Q: What does r2SCAN+rVV10 give for AgLaOTe (P4/nmm)?
A: The magnetic moment is 0.00 μB/atom.

Task: estimate the DFT (PBE) result for AlCsS2 (C2/c).
Answer: magnetic moment 0.00 μB/atom